formula; space group; method; remark; enthalpy of mixing ΔH_mix from the P21/m end members SnSTe and SnSeTe [meV/atom]
S3SeSn4Te4; Cm, no. 8; r²SCAN; doubtful: it includes the strain energy of another functional's geometry; 0.513